Mn2CoAl3 [P4/mmm] (-1.5% biaxial strain in the (001) plane) was studied in rSCAN, where its magnetic moment per atom equals 0.83 μ_B/atom. Within DFT-HSE06, CrGaB2O6 [R-3] (+2.25% uniaxial strain along [0001]) is found to have a magnetic moment per atom of 0.30 μ_B/atom. MnCdAl2 [I4/mmm, tetragonal] (on the lattice of MnGaAl2) was studied in DFT-PBEsol, where its magnetic moment per atom equals 0.26 μ_B/atom. Within LDA (VWN), FeRhPd2 [P4/mmm] (spins parallel) is found to have a magnetic moment per atom of 1.04 μ_B/atom. Cs2MoI6 [P-3m1, trigonal] (on the lattice of Cs2UI6) was studied in PBEsol+U, where its magnetic moment per atom equals 0.22 μ_B/atom. EuAu [Cmcm, orthorhombic] was studied in DFT-r2SCAN, where its magnetic moment per atom equals 3.64 μ_B/atom. Within DFT-PBEsol, CoPtNi4 [Pm, monoclinic] is found to have a magnetic moment per atom of 0.76 μ_B/atom. Within sX-LDA, PbMoF6 [P312, trigonal] (+3% uniaxial strain along [0001]) is found to have a magnetic moment per atom of 0.25 μ_B/atom. La2NiGaO6 [C2/m, monoclinic] (spins alternating (110) planes) was studied in DFT-HSE06, where its magnetic moment per atom equals 0.00 μ_B/atom. Ba2OsAs2 [I4/mmm, tetragonal] was studied in DFT-PBEsol, where its magnetic moment per atom equals 0.05 μ_B/atom. Within rev-vdW-DF2, MnPdPtO6 [P312] is found to have a magnetic moment per atom of 0.33 μ_B/atom. Rh3Co [P6_3/mmc, hexagonal] was studied in DFT (LDA), where its magnetic moment per atom equals 0.72 μ_B/atom. CaCu3O4 [Cmmm] (-1.5% uniaxial strain along [010], other dimensions held) was studied in DFT-r2SCAN, where its magnetic moment per atom equals 0.12 μ_B/atom. PdNi2CoIn2 [Cmmm, orthorhombic] (on the lattice of PdNi2AgIn2) was studied in MS0, where its magnetic moment per atom equals 0.52 μ_B/atom. Within DFT-r2SCAN, LaMnPtGe2 [I-4m2, tetragonal] (-1% biaxial strain in the (001) plane) is found to have a magnetic moment per atom of 0.00 μ_B/atom. MnB4 (manganese tetraboride) [Immm, orthorhombic] (+4.5% shear strain between [001] and [100]) was studied in DFT (LDA), where its magnetic moment per atom equals 0.09 μ_B/atom. Co4PdPt3 [Cm, monoclinic] was studied in DFT-PBEsol, where its magnetic moment per atom equals 1.12 μ_B/atom. BaCr2O5 [Pmmn, orthorhombic] (+1.5% uniaxial strain along [001]) was studied in AK13, where its magnetic moment per atom equals 0.00 μ_B/atom. Within WC, wolframite nickel tungsten oxide (+3% uniaxial strain along [010]) is found to have a magnetic moment per atom of 0.33 μ_B/atom. Ce2PdIn8 [P4/mmm, tetragonal] (at 1 GPa) was studied in DFT-r2SCAN (remark: doubtful: the run may have ended in a false, metastable or unconverged electronic or spin state), where its magnetic moment per atom equals 0.18 μ_B/atom. TaFe6Cd [P4/mmm, tetragonal] (on the lattice of TaFe6Ga) was studied in DFT-PBEsol, where its magnetic moment per atom equals 1.49 μ_B/atom. MoRuIrO6 [P3m1, trigonal] (-2.4% biaxial strain in the (0001) plane) was studied in DFT-PBEsol, where its magnetic moment per atom equals 0.21 μ_B/atom. Within DFT (LDA), Fe2Pd5Ni2Si [P4/mmm] is found to have a magnetic moment per atom of 0.80 μ_B/atom. PbMnZnF6 [P312, trigonal] was studied in DFT-r2SCAN, where its magnetic moment per atom equals 0.56 μ_B/atom. Within DFT-HSE06, Ag2CuF4 [Cmce, orthorhombic] (+1% biaxial strain in the (001) plane) is found to have a magnetic moment per atom of 0.14 μ_B/atom. Fe2IrRh3Pt3 [Cm, monoclinic] was studied in DFT-HSE06 (remark: not the ground state), where its magnetic moment per atom equals 1.11 μ_B/atom. MnAl6Pb2 [P-62m] was studied in r²SCAN+SOC, where its magnetic moment per atom equals 0.12 μ_B/atom. Within WC, NbWCo8 [P4/m, tetragonal] is found to have a magnetic moment per atom of 0.92 μ_B/atom. MnFePtNi5 [Amm2, orthorhombic] (+3% uniaxial strain along [100], other dimensions held) was studied in DFT-HSE06, where its magnetic moment per atom equals 1.44 μ_B/atom. Mn4Pd3Ni [I4/mmm] was studied in DFT-PBEsol, where its magnetic moment per atom equals 2.19 μ_B/atom. Within rMGGAC, NbCrSe5 [P2_1/m, monoclinic] is found to have a magnetic moment per atom of 0.41 μ_B/atom. Within DFT-HSE06, FeCu12In3 [P4/mmm, tetragonal] (+3% uniaxial strain along [100]) (remark: doubtful: the run may have ended in a false, metastable or unconverged electronic or spin state) is found to have a magnetic moment per atom of 0.18 μ_B/atom.